compound  system  method  remark  result
fcc Al Σ9[1-10](771)/(-5-57) ATGB  -  LAK + Landauer transport  the same calculation in r2SCAN missed its lab check  specific resistance (resistance × area) 0.460 fΩ m²; mean electron reflection probability for incidence from the (771) grain 37.5 %; mean electron reflection probability for incidence from the (-5-57) grain 39.3 %; ballistic Landauer conductance per unit area 0.8355 ×10¹⁵ S/m²
amorphous Si3N4 with 4.3 NH2 and 4.3 NH per nm²  B atom (in B2H6; bonded to 4 H) of reacted B2H6 (rearranged), coverage 0.86 per nm²  r2SCAN ΔSCF on r2SCAN+rVV10 geometries  its lab check passed, but had no case like this; one small patch, and a learned potential made the glass; the surface is metastable, as it has a lower form; other products may be lower  binding energy E_b of the boron 1s level with respect to the vacuum level of the surface without adsorbates (calibrated to one measured line) 192.33 eV
cubic In2O3  C-on-O substitution, charge state +4, C relaxed off-center, resembling an interstitial–vacancy pair  DFT (r2SCAN)  rough, as an atom is too loosely held to be harmonic  C–O bond-stretching force constant (closest O atom among the neighbours of C and of its original site) 39.2 eV/Å²; k_stretch(C–O) for the 2nd nearest O neighbouring C or its starting site 34.6 eV/Å²; C–In bond-stretching force constant (closest In atom among the neighbours of C and of its original site) 7.0 eV/Å²; k_stretch(C–In) for the 2nd nearest In neighbouring C or its starting site 4.7 eV/Å²; stretching constant k(C–In) for the 3rd nearest In among atoms neighboring C or its starting site 3.2 eV/Å²; C–In stretching force constant for the 4th nearest In among the neighbors of C and of its initial site -0.1 eV/Å²
bare W(110)  bis(ethylcyclopentadienyl)ruthenium adsorbed on a full inhibitor layer of acetylacetone (enol) (bound by Hacac → C5H7O2* + ½ H2; 2.7 per nm²), less one molecule per cell,, 1.48 nm² cell  transition-state theory on optB88-vdW//r2SCAN+rVV10  not checked against measurements; with estimated vibrations  Arrhenius activation energy of molecular desorption at 250 °C 1.60 eV; log10(k_des/s⁻¹) for molecular desorption at 150 °C -0.4; log10(k_des/s⁻¹) for molecular desorption at 250 °C 3.3; log10(k_des/s⁻¹) for molecular desorption at 350 °C 5.7